{"formula": "the aqueous cleavage of the Si-Cl bond of Si(SiH3)3-Cl (a cluster model of silicon after a halogen's etch) by H3PO4", "case": "3 further explicit waters, etchant at 1 mol/L, associative path", "xc": "LC-ωPBE-D3(BJ)/SMD//B3LYP-D4", "remark": "this method missed its lab check; the change with temperature is unreliable; rough, as its top isn't a saddle", "log10 of the Eyring rate per bond in s⁻¹ (80 °C, 1 mol/L of etchant)": 0.4, "log10 of the Eyring rate per bond in s⁻¹ (160 °C, 1 mol/L of etchant)": 0.9}